Relaxed structures from a DFT study of an O vacancy near the interface of amorphous Al2O3 on monolayer MoS2

They can include metastable forms and reference structures, such as a clean host or a free molecule. Learned potentials proposed many of the starting structures, and made any amorphous part.

A periodic cell (Al60H8Mo16O93S32, charge +1, net moment 1 μB), relaxed in r2SCAN+rVV10:
209
Lattice="12.6898 0 0 0 10.9897 0 0 0 19.6064" pbc="T T T"
S 0.4 7.2 1.432
S 3.58 7.185 1.425
S 0.365 1.707 1.539
S 3.581 1.699 1.461
S 6.752 1.698 1.468
S 9.914 1.697 1.482
S 5.17 4.445 1.457
S 8.333 4.445 1.469
S 11.499 4.449 1.46
S 1.982 4.455 1.451
S 6.752 7.194 1.471
S 9.908 7.203 1.471
S 2.004 9.939 1.475
S 5.176 9.941 1.462
S 8.332 9.94 1.478
S 11.464 9.943 1.492
Mo 1.995 0.795 3.026
Mo 5.161 0.786 3.021
Mo 8.326 0.781 3.035
Mo 3.579 3.535 3.014
Mo 6.748 3.529 3.027
Mo 9.92 3.538 3.031
Mo 0.393 3.556 3.042
Mo 1.993 6.294 2.994
Mo 5.158 6.274 3.022
Mo 8.332 6.273 3.029
Mo 11.508 6.283 3.013
Mo 0.386 9.018 3.01
Mo 3.59 9.005 3.007
Mo 6.751 9.024 3.032
Mo 9.909 9.025 3.048
Mo 11.488 0.776 3.056
S 1.987 9.921 4.533
S 0.404 1.711 4.598
S 3.581 1.704 4.571
S 6.738 1.7 4.59
S 9.907 1.71 4.594
S 5.157 4.444 4.58
S 8.331 4.443 4.591
S 1.997 4.473 4.57
S 11.501 4.476 4.576
S 0.41 7.194 4.568
S 3.57 7.187 4.574
S 6.742 7.187 4.587
S 9.923 7.185 4.588
S 5.154 9.94 4.579
S 8.324 9.942 4.604
S 11.509 9.928 4.601
H 2.034 10.637 6.542
H 8.377 6.944 6.808
H 9.129 1.996 7.089
H 3.225 2.325 7.298
O 2.254 2.632 7.338
O 11.378 3.549 7.349
O 2.314 10.897 7.435
O 11.664 6.605 7.742
O 10.549 9.158 7.693
O 12.361 0.64 7.836
O 4.743 2.061 7.8
O 8.544 6.893 7.761
O 9.517 1.662 7.904
O 0.763 8.902 7.879
O 6.7 4.561 8.041
O 3.901 4.804 8.125
O 1.086 5.351 8.067
Al 1.354 1.297 8.198
Al 11.326 2.076 8.232
Al 12.009 4.912 8.151
Al 10.24 7.569 8.237
Al 12.002 9.885 8.231
Al 0.772 7.151 8.317
O 2.756 7.58 8.331
Al 5.304 3.616 8.403
Al 2.237 4.076 8.411
O 4.628 9.923 8.403
Al 2.521 9.375 8.451
O 5.657 7.14 8.587
Al 5.218 0.631 8.69
Al 7.158 6.077 8.651
Al 3.995 6.437 8.778
O 6.872 1.127 9.164
O 0.435 2.721 9.195
Al 5.6 8.756 9.324
Al 8.61 1.453 9.434
O 2.345 1.091 9.656
O 11.589 4.865 9.901
O 10.842 1.966 9.993
O 10.104 7.245 9.953
O 0.266 7.321 10.036
O 12.033 9.91 10.028
O 2.605 3.712 10.091
O 9.392 0.054 10.198
O 5.311 3.433 10.226
O 6.936 9.392 10.245
O 2.204 9.639 10.229
O 7.571 6.215 10.383
O 4.878 0.562 10.509
Al 1.561 2.353 10.633
O 3.723 6.154 10.555
O 8.049 2.607 10.69
Al 11.753 3.315 10.734
Al 11.213 0.293 10.833
Al 11.551 6.444 10.807
O 4.713 8.585 10.834
Al 3.14 0.141 10.93
Al 6.25 1.926 10.893
Al 0.591 8.866 10.923
Al 3.976 4.383 11.014
Al 8.268 10.127 11.123
O 0.149 0.935 11.398
Al 8.936 7.167 11.373
Al 3.446 7.655 11.58
Al 5.662 9.987 11.692
O 0.503 3.256 11.86
Al 6.779 5.659 11.853
O 9.168 8.854 11.923
O 7.065 0.254 11.988
Al 8.842 3.176 12.121
O 10.561 3.584 12.102
O 1.81 8 12.136
O 2.595 1.593 12.169
O 10.254 6.272 12.166
O 12.605 5.718 12.312
O 5.222 5.03 12.425
O 12.096 8.407 12.361
O 3.932 10.303 12.401
O 2.953 4.173 12.531
O 10.647 10.834 12.538
O 5.824 2.319 12.674
O 7.642 4.334 12.718
O 7.718 6.818 12.811
Al 0.746 1.542 12.926
Al 1.044 4.441 13.135
O 6.276 9.087 13.147
Al 10.601 9.104 13.085
Al 10.972 4.997 13.157
Al 0.603 7.168 13.165
O 8.81 1.85 13.259
O 4.095 7.219 13.267
Al 7.075 1.251 13.646
Al 3.205 2.702 13.631
Al 3.643 5.517 13.565
Al 10.31 1.068 13.728
O 1.401 0.037 13.812
Al 6.101 3.813 13.766
Al 3.144 10.872 13.809
O 1.873 5.86 13.983
O 11.989 1.581 14.095
Al 4.945 8.51 14.104
O 1.484 2.866 14.167
Al 8.085 5.75 14.165
O 9.615 4.824 14.343
O 12.219 4.41 14.385
O 9.486 8.553 14.521
O 3.804 1.313 14.627
O 4.203 4.127 14.667
O 12.356 7.126 14.725
Al 7.517 9.134 14.728
O 6.991 10.896 14.823
O 6.823 2.592 14.878
O 6.533 5.231 14.852
O 3.701 9.571 14.9
O 11.679 9.737 14.925
Al 0.263 10.909 15.122
O 9.776 0.439 15.237
Al 12.566 2.82 15.399
O 6.032 8.25 15.455
Al 12.646 5.646 15.831
O 8.359 6.54 15.829
Al 9.954 7.187 15.933
Al 12.531 8.341 16.047
Al 10.068 9.822 16.047
Al 9.865 4.341 16.058
O 1.154 9.55 16.135
O 10.791 2.832 16.242
O 0.517 1.275 16.268
Al 4.135 1.289 16.39
O 10.91 5.721 16.434
Al 2.873 9.48 16.438
O 8.284 9.575 16.432
Al 4.335 4.246 16.479
Al 7.016 2.679 16.646
O 0.599 4.101 16.565
Al 7.035 5.431 16.635
Al 9.866 1.395 16.715
Al 7.106 10.948 16.676
O 3.359 2.8 16.828
O 8.306 4.083 16.81
O 10.893 8.359 16.82
O 5.769 1.227 16.915
O 0.852 6.937 16.879
O 5.888 3.995 17.116
Al 5.543 8.045 17.134
O 3.014 0.116 17.183
O 8.18 1.393 17.184
O 3.62 8.065 17.207
O 3.052 5.193 17.348
Al 2.002 3.718 17.477
O 10.61 10.988 17.486
O 6.133 6.549 17.626
Al 1.404 0.779 17.692
Al 2.4 6.811 17.732
O 5.966 9.708 17.695
H 11.381 10.834 18.071
H 5.545 10.098 18.472
O 1.567 2.373 18.561
O 0.349 10.765 18.595
H 0.976 2.406 19.343
H 0.621 10.126 19.257

A periodic cell (Al60H8Mo16O93S32), relaxed in r2SCAN+rVV10:
209
Lattice="12.6898 0 0 0 10.9897 0 0 0 19.6064" pbc="T T T"
S 3.147 7.184 1.026
S 3.298 1.684 1.34
S 6.46 1.676 1.317
S 9.629 1.68 1.349
S 1.675 4.438 1.318
S 4.877 4.439 1.3
S 8.046 4.422 1.321
S 11.201 4.436 1.327
S 0.08 7.208 1.291
S 6.451 7.177 1.288
S 9.618 7.191 1.33
S 4.886 9.928 1.297
S 8.043 9.923 1.331
S 0.08 1.702 1.407
S 1.719 9.935 1.367
S 11.181 9.937 1.359
Mo 1.739 6.318 2.809
Mo 4.798 6.311 2.848
Mo 3.301 8.879 2.813
Mo 1.711 0.809 2.912
Mo 4.868 0.784 2.879
Mo 8.03 0.762 2.891
Mo 11.204 0.763 2.927
Mo 0.081 3.545 2.915
Mo 3.294 3.53 2.866
Mo 6.465 3.506 2.875
Mo 9.625 3.524 2.893
Mo 8.036 6.25 2.873
Mo 11.205 6.26 2.883
Mo 0.095 9.014 2.885
Mo 6.453 8.992 2.869
Mo 9.616 9.014 2.907
S 3.308 1.712 4.442
S 6.445 1.684 4.447
S 8.03 4.432 4.44
S 1.713 4.483 4.413
S 4.871 4.473 4.404
S 0.139 7.175 4.415
S 6.417 7.152 4.412
S 9.614 7.169 4.447
S 1.75 9.891 4.393
S 4.838 9.895 4.402
S 0.116 1.705 4.48
S 9.607 1.691 4.455
S 11.197 4.459 4.456
S 3.259 7.161 4.459
S 8.011 9.916 4.452
S 11.217 9.915 4.472
H 2.068 10.592 6.559
H 8.554 6.846 6.792
H 9.114 1.598 6.909
H 3.323 2.317 7.319
O 11.604 3.464 7.339
O 2.366 2.617 7.414
O 2.382 10.846 7.443
O 9.549 1.531 7.766
O 11.807 6.497 7.79
O 8.675 6.838 7.755
O 10.703 9.091 7.774
O 12.471 0.61 7.873
O 4.859 2.041 7.892
O 0.882 8.835 7.95
Al 11.3 1.968 8.08
O 6.804 4.528 8.084
O 3.999 4.75 8.235
Al 12.174 4.801 8.228
O 1.237 5.291 8.21
Al 10.388 7.481 8.249
Al 1.465 1.279 8.254
Al 12.146 9.843 8.296
Al 0.895 7.08 8.391
O 2.873 7.526 8.44
O 4.72 9.895 8.419
Al 5.409 3.598 8.494
Al 2.636 9.33 8.475
Al 2.352 3.992 8.588
O 5.748 7.092 8.633
Al 5.332 0.594 8.729
Al 7.269 6.054 8.651
Al 4.099 6.367 8.896
O 7.003 1.075 9.188
O 0.705 2.727 9.332
Al 5.692 8.718 9.332
Al 8.771 1.412 9.392
O 2.486 1.015 9.681
O 10.866 1.937 9.829
O 11.744 4.7 9.968
O 10.237 7.14 9.955
O 0.333 7.265 10.092
O 12.198 9.942 10.105
O 7.05 9.346 10.23
O 9.503 10.969 10.16
O 5.495 3.425 10.32
O 2.86 3.669 10.274
O 2.32 9.568 10.273
O 7.687 6.223 10.379
O 5.014 0.483 10.56
O 8.237 2.572 10.635
Al 1.842 2.316 10.737
O 3.861 6.11 10.693
Al 11.224 0.27 10.831
Al 12.002 3.059 10.758
Al 11.656 6.287 10.817
O 4.797 8.607 10.843
Al 3.265 0.026 10.948
Al 6.457 1.901 10.88
Al 0.666 8.799 10.978
Al 8.395 10.059 11.113
Al 4.176 4.319 11.263
Al 9.072 7.118 11.361
O 12.625 1.217 11.456
Al 3.518 7.677 11.593
Al 5.819 9.992 11.664
Al 6.908 5.667 11.847
O 9.314 8.799 11.905
O 7.253 0.207 11.974
O 0.789 3.279 11.964
O 2.595 1.308 12.148
Al 9.028 3.148 12.056
O 10.762 3.468 12.145
O 10.329 6.155 12.15
O 1.874 7.994 12.16
O 12.681 5.707 12.374
O 12.183 8.419 12.443
O 5.401 5.016 12.538
O 6.114 2.281 12.631
O 7.85 4.339 12.621
O 4.131 10.258 12.552
O 10.679 10.819 12.56
O 7.827 6.829 12.809
O 3.195 4.117 12.893
Al 0.816 1.619 12.977
O 6.422 9.09 13.119
Al 10.681 9.101 13.141
Al 1.175 4.488 13.217
Al 11.079 4.937 13.181
Al 0.668 7.183 13.23
O 8.917 1.873 13.252
O 4.177 7.368 13.279
Al 7.228 1.208 13.644
Al 3.213 0.243 13.719
Al 10.402 1.087 13.736
Al 6.422 3.744 13.656
Al 3.737 5.714 13.699
O 1.446 0.146 13.903
O 1.935 5.972 13.964
Al 4.898 8.838 13.988
O 12.047 1.632 14.152
Al 8.214 5.803 14.166
O 1.504 2.96 14.373
O 9.705 4.866 14.387
O 12.273 4.473 14.487
O 9.535 8.498 14.538
Al 3.228 3.231 14.629
O 3.902 1.581 14.712
Al 7.512 9.122 14.698
O 6.716 5.119 14.786
O 12.464 7.172 14.829
O 7.023 10.888 14.832
O 6.916 2.547 14.896
O 11.69 9.783 14.948
O 3.74 9.873 14.947
O 9.796 0.479 15.239
O 4.083 4.77 15.156
Al 0.27 10.979 15.163
O 5.952 8.353 15.381
Al 12.597 2.886 15.489
O 8.325 6.569 15.91
Al 12.645 5.722 15.964
Al 9.929 7.244 16.018
Al 9.917 4.365 16.1
Al 12.559 8.4 16.133
Al 10.091 9.864 16.063
O 1.153 9.629 16.172
O 0.489 1.332 16.335
O 10.828 2.863 16.304
O 8.309 9.548 16.412
Al 2.871 9.642 16.429
Al 4.157 1.422 16.5
Al 7.07 5.33 16.54
O 10.896 5.782 16.516
Al 9.879 1.422 16.732
Al 7.032 2.625 16.673
O 3.345 3.019 16.709
O 0.632 4.199 16.678
Al 7.114 10.903 16.693
O 8.357 4.06 16.822
Al 4.511 4.861 16.902
O 10.903 8.413 16.864
O 5.789 1.19 16.966
Al 5.364 8.052 16.986
O 0.827 7.024 17.078
O 2.998 0.257 17.241
O 8.194 1.354 17.206
O 5.949 3.935 17.181
O 5.637 6.336 17.178
O 3.522 8.181 17.233
O 10.601 0.022 17.502
Al 2.044 3.842 17.601
Al 1.372 0.844 17.748
O 5.991 9.583 17.706
O 3.006 5.335 17.814
Al 2.332 7.001 18.033
H 11.399 10.864 18.064
O 1.602 2.427 18.587
H 5.645 9.899 18.557
O 0.278 10.789 18.552
H 0.525 10.223 19.291
H 1.008 2.491 19.365

A periodic cell (Al60H8Mo16O93S32, charge +2), relaxed in r2SCAN+rVV10:
209
Lattice="12.6898 0 0 0 10.9897 0 0 0 19.6064" pbc="T T T"
S 3.514 1.725 1.497
S 6.682 1.725 1.488
S 9.851 1.723 1.501
S 1.912 4.477 1.508
S 5.093 4.466 1.489
S 8.265 4.471 1.486
S 11.442 4.474 1.489
S 0.335 7.226 1.479
S 3.509 7.215 1.478
S 6.681 7.218 1.491
S 9.844 7.229 1.493
S 1.939 9.964 1.519
S 5.105 9.967 1.49
S 8.266 9.966 1.496
S 11.403 9.968 1.518
S 0.302 1.735 1.572
Mo 5.098 0.81 3.049
Mo 8.259 0.807 3.05
Mo 6.681 3.556 3.048
Mo 9.853 3.569 3.047
Mo 1.921 6.313 3.046
Mo 5.093 6.296 3.044
Mo 8.265 6.299 3.046
Mo 11.439 6.308 3.036
Mo 0.318 9.047 3.047
Mo 3.526 9.039 3.046
Mo 1.929 0.82 3.061
Mo 11.424 0.801 3.079
Mo 0.325 3.578 3.083
Mo 3.51 3.556 3.054
Mo 6.684 9.051 3.052
Mo 9.842 9.052 3.069
S 0.335 1.732 4.633
S 3.52 1.724 4.608
S 6.677 1.727 4.612
S 9.838 1.74 4.603
S 1.928 4.49 4.62
S 5.096 4.469 4.611
S 8.264 4.472 4.61
S 11.424 4.504 4.607
S 0.332 7.22 4.604
S 3.513 7.213 4.606
S 6.678 7.214 4.606
S 9.854 7.213 4.606
S 1.918 9.948 4.571
S 5.098 9.967 4.609
S 8.257 9.97 4.622
S 11.434 9.957 4.63
H 1.993 10.603 6.602
H 8.442 6.905 6.783
H 9.018 1.677 6.93
H 3.275 2.288 7.348
O 11.544 3.444 7.313
O 2.31 2.598 7.402
O 2.323 10.858 7.477
O 11.745 6.48 7.75
O 8.607 6.844 7.735
O 10.65 9.075 7.717
O 12.405 0.602 7.847
O 9.478 1.535 7.761
O 4.796 2.031 7.851
O 0.827 8.829 7.907
O 6.751 4.519 8.024
Al 11.234 1.955 8.074
O 3.952 4.747 8.183
Al 12.114 4.787 8.205
O 1.177 5.281 8.158
Al 10.328 7.469 8.213
Al 1.391 1.281 8.269
Al 12.085 9.832 8.264
Al 0.835 7.072 8.354
O 2.815 7.519 8.4
O 4.662 9.887 8.38
Al 5.362 3.588 8.451
Al 2.307 3.999 8.541
Al 2.579 9.321 8.465
Al 7.209 6.039 8.622
O 5.696 7.086 8.586
Al 5.271 0.585 8.701
Al 4.049 6.366 8.849
O 6.937 1.079 9.157
O 0.63 2.712 9.321
Al 5.635 8.709 9.29
Al 8.703 1.402 9.381
O 2.426 1.025 9.688
O 10.807 1.923 9.82
O 11.686 4.689 9.942
O 10.176 7.123 9.916
O 0.276 7.255 10.053
O 12.134 9.926 10.069
O 9.445 10.955 10.129
O 2.801 3.681 10.224
O 6.987 9.347 10.183
O 5.445 3.426 10.279
O 2.258 9.567 10.253
O 7.62 6.198 10.351
O 4.952 0.478 10.53
O 8.171 2.563 10.619
O 3.823 6.109 10.646
Al 1.793 2.336 10.721
Al 11.943 3.046 10.734
Al 11.165 0.253 10.806
Al 11.596 6.281 10.777
O 4.737 8.603 10.802
Al 3.208 0.024 10.933
Al 6.395 1.891 10.854
Al 0.61 8.791 10.94
Al 8.331 10.046 11.07
Al 4.13 4.332 11.191
Al 9.005 7.093 11.317
O 12.566 1.185 11.448
Al 3.468 7.667 11.556
Al 5.764 9.988 11.614
Al 6.845 5.649 11.823
O 7.195 0.206 11.931
O 0.726 3.261 11.942
O 9.239 8.775 11.853
Al 8.975 3.13 12.035
O 10.709 3.454 12.122
O 10.277 6.154 12.116
O 1.823 7.971 12.122
O 2.556 1.323 12.156
O 12.631 5.693 12.343
O 12.127 8.406 12.399
O 5.334 5.003 12.516
O 4.078 10.247 12.521
O 10.618 10.789 12.537
O 6.038 2.263 12.612
O 7.791 4.32 12.602
O 3.123 4.125 12.794
O 7.768 6.81 12.785
Al 0.764 1.586 12.95
Al 11.017 4.927 13.139
O 6.38 9.083 13.061
Al 10.601 9.061 13.062
O 8.873 1.85 13.228
Al 1.101 4.486 13.184
Al 0.614 7.172 13.181
O 4.123 7.353 13.252
Al 7.182 1.184 13.605
Al 6.375 3.715 13.636
Al 3.175 0.226 13.702
Al 10.357 1.059 13.713
Al 3.708 5.689 13.659
O 1.412 0.127 13.902
Al 4.864 8.828 13.934
O 1.892 5.952 13.964
Al 8.15 5.773 14.133
O 12.013 1.59 14.155
O 1.463 2.948 14.335
Al 3.198 3.178 14.371
O 12.216 4.446 14.45
O 9.653 4.851 14.351
O 9.487 8.487 14.492
Al 7.487 9.094 14.631
O 3.843 1.576 14.723
O 6.653 5.087 14.763
O 12.386 7.154 14.76
O 7.005 10.857 14.79
O 6.876 2.514 14.869
O 11.664 9.777 14.95
O 3.724 9.873 14.915
O 4.018 4.645 15.09
Al 0.227 0.002 15.157
O 9.766 0.461 15.226
O 5.93 8.319 15.313
Al 12.564 2.865 15.467
Al 12.548 5.686 15.873
O 8.258 6.546 15.882
Al 9.858 7.224 15.985
Al 12.469 8.419 16.029
Al 10.048 9.844 16.034
Al 9.877 4.335 16.054
O 1.113 9.608 16.183
O 0.478 1.332 16.348
O 10.808 2.846 16.283
O 8.275 9.511 16.384
Al 2.835 9.692 16.377
Al 4.147 1.439 16.508
Al 7.022 5.288 16.51
O 10.836 5.761 16.476
Al 7.031 2.585 16.643
O 0.608 4.197 16.637
Al 7.098 10.871 16.644
Al 9.864 1.402 16.715
O 8.331 4.028 16.782
O 10.847 8.385 16.825
O 5.777 1.142 16.94
O 3.423 3.02 16.906
Al 4.467 4.681 16.852
Al 5.367 7.993 16.907
O 0.719 7.002 16.976
O 5.54 6.268 17.11
O 3.485 8.173 17.121
O 2.974 0.264 17.238
O 8.181 1.317 17.191
O 5.961 3.888 17.186
Al 2.339 6.897 17.442
O 10.601 0.001 17.479
Al 1.996 3.798 17.578
O 5.948 9.512 17.67
Al 1.352 0.845 17.769
O 2.958 5.323 17.758
H 11.357 10.831 18.08
H 5.599 9.838 18.511
O 1.55 2.436 18.627
O 0.31 10.81 18.658
H 0.58 10.192 19.339
H 0.954 2.48 19.403

A periodic cell (Al60H8Mo16O93S32, charge +2), relaxed in r2SCAN+rVV10:
209
Lattice="12.6898 0 0 0 10.9897 0 0 0 19.6064" pbc="T T T"
S 3.579 1.704 1.477
S 6.747 1.705 1.48
S 9.909 1.703 1.493
S 5.162 4.449 1.472
S 1.978 4.46 1.477
S 8.329 4.453 1.479
S 11.497 4.456 1.474
S 0.392 7.207 1.463
S 3.577 7.194 1.46
S 6.748 7.201 1.483
S 9.903 7.21 1.483
S 1.999 9.945 1.499
S 5.171 9.948 1.478
S 8.328 9.947 1.489
S 11.462 9.949 1.506
S 0.361 1.712 1.55
Mo 1.991 0.8 3.04
Mo 5.159 0.791 3.035
Mo 8.322 0.788 3.046
Mo 3.574 3.538 3.031
Mo 6.743 3.536 3.038
Mo 9.916 3.546 3.04
Mo 1.984 6.295 3.023
Mo 5.158 6.277 3.03
Mo 8.328 6.28 3.038
Mo 11.5 6.29 3.024
Mo 0.38 9.029 3.031
Mo 3.588 9.019 3.027
Mo 6.747 9.031 3.044
Mo 11.483 0.783 3.068
Mo 0.389 3.559 3.056
Mo 9.904 9.032 3.061
S 0.397 1.716 4.612
S 3.578 1.707 4.587
S 6.736 1.708 4.603
S 9.902 1.718 4.604
S 5.155 4.449 4.595
S 1.991 4.472 4.591
S 8.327 4.45 4.602
S 11.494 4.482 4.589
S 0.397 7.2 4.587
S 3.573 7.194 4.587
S 6.739 7.194 4.598
S 9.917 7.193 4.599
S 1.982 9.93 4.552
S 5.156 9.948 4.596
S 8.32 9.949 4.617
S 11.499 9.938 4.617
H 2.044 10.639 6.554
H 8.405 6.939 6.8
H 9.146 2.017 7.087
H 3.245 2.316 7.308
O 2.274 2.625 7.346
O 11.416 3.54 7.344
O 2.335 10.897 7.443
O 11.695 6.596 7.738
O 10.578 9.15 7.687
O 12.383 0.635 7.839
O 4.763 2.054 7.797
O 8.572 6.884 7.752
O 9.536 1.663 7.892
O 0.791 8.896 7.878
O 6.728 4.548 8.027
O 3.928 4.795 8.123
O 1.117 5.345 8.069
Al 1.373 1.293 8.208
Al 11.341 2.067 8.224
Al 12.041 4.904 8.151
Al 10.268 7.559 8.226
Al 12.029 9.877 8.23
Al 0.802 7.145 8.316
O 2.784 7.572 8.326
Al 5.331 3.608 8.397
Al 2.267 4.071 8.414
Al 2.551 9.367 8.445
O 4.648 9.917 8.392
Al 7.185 6.065 8.636
O 5.684 7.129 8.574
Al 5.246 0.623 8.68
Al 4.023 6.429 8.772
O 6.896 1.128 9.157
O 0.458 2.716 9.212
Al 5.625 8.746 9.304
Al 8.638 1.452 9.425
O 2.365 1.083 9.667
O 11.625 4.856 9.903
O 10.133 7.23 9.941
O 10.863 1.962 9.987
O 0.295 7.315 10.037
O 12.061 9.906 10.029
O 2.634 3.704 10.095
O 9.421 0.049 10.183
O 5.341 3.434 10.223
O 6.958 9.395 10.219
O 2.236 9.623 10.229
O 7.597 6.202 10.371
O 4.907 0.55 10.501
Al 1.592 2.35 10.639
O 3.751 6.151 10.552
O 8.077 2.606 10.68
Al 11.793 3.3 10.725
Al 11.236 0.289 10.827
Al 11.58 6.435 10.795
O 4.744 8.579 10.819
Al 3.172 0.124 10.919
Al 6.282 1.924 10.88
Al 0.617 8.862 10.92
Al 4.003 4.381 11.009
Al 8.291 10.123 11.096
O 0.165 0.936 11.404
Al 8.959 7.148 11.352
Al 3.468 7.659 11.564
Al 5.696 9.989 11.662
Al 6.803 5.649 11.839
O 0.536 3.252 11.874
O 9.18 8.841 11.895
O 7.098 0.253 11.969
Al 8.876 3.17 12.108
O 10.596 3.577 12.097
O 1.836 7.995 12.139
O 2.629 1.581 12.188
O 10.288 6.274 12.16
O 12.645 5.718 12.328
O 5.248 5.022 12.427
O 12.121 8.409 12.368
O 3.966 10.285 12.394
O 2.971 4.183 12.534
O 10.667 10.819 12.536
O 5.854 2.311 12.664
O 7.672 4.327 12.71
O 7.742 6.808 12.8
Al 0.769 1.543 12.927
Al 10.598 9.083 13.041
Al 1.081 4.445 13.144
Al 10.997 4.991 13.146
O 6.319 9.09 13.119
Al 0.625 7.178 13.167
O 8.841 1.846 13.252
O 4.122 7.227 13.26
Al 7.107 1.244 13.628
Al 3.227 2.709 13.635
Al 3.688 5.52 13.554
Al 10.334 1.056 13.725
Al 6.139 3.798 13.75
O 1.427 0.037 13.818
Al 3.171 10.899 13.779
O 1.918 5.862 14.034
O 12.018 1.565 14.109
Al 4.972 8.537 14.064
O 1.507 2.869 14.18
Al 8.104 5.742 14.153
O 9.64 4.828 14.336
O 12.237 4.409 14.392
O 9.515 8.549 14.503
O 3.831 1.322 14.628
O 4.223 4.123 14.669
O 12.397 7.131 14.738
Al 7.548 9.134 14.69
O 6.554 5.213 14.845
O 7.024 10.891 14.806
O 6.851 2.582 14.871
O 3.743 9.602 14.886
O 11.708 9.75 14.967
Al 0.286 10.928 15.121
O 9.797 0.441 15.239
Al 12.591 2.817 15.4
O 6.057 8.257 15.42
Al 12.625 5.633 15.815
O 8.363 6.538 15.824
Al 9.952 7.19 15.934
Al 9.887 4.332 16.046
Al 12.52 8.377 16.03
Al 10.087 9.825 16.049
O 1.192 9.53 16.133
O 10.824 2.832 16.245
O 0.555 1.279 16.282
Al 4.17 1.275 16.384
O 10.916 5.723 16.433
Al 2.907 9.529 16.408
O 8.302 9.558 16.417
Al 4.389 4.2 16.464
Al 7.054 2.663 16.638
O 0.629 4.114 16.569
Al 7.058 5.411 16.622
Al 9.896 1.395 16.718
Al 7.141 10.943 16.656
O 3.392 2.783 16.836
O 8.334 4.073 16.8
O 10.899 8.351 16.823
O 5.801 1.212 16.904
O 0.843 6.926 16.909
O 5.927 3.971 17.127
Al 5.623 8.05 17.098
O 3.043 0.122 17.198
O 8.21 1.382 17.183
O 3.636 8.07 17.152
Al 2.493 6.766 17.276
O 3.096 5.161 17.353
Al 2.021 3.674 17.466
O 10.627 10.984 17.492
O 6.11 6.522 17.588
Al 1.425 0.766 17.711
O 5.987 9.699 17.687
H 11.394 10.823 18.079
H 5.599 10.071 18.49
O 1.59 2.361 18.578
O 0.369 10.733 18.587
H 0.621 10.16 19.313
H 0.994 2.402 19.356
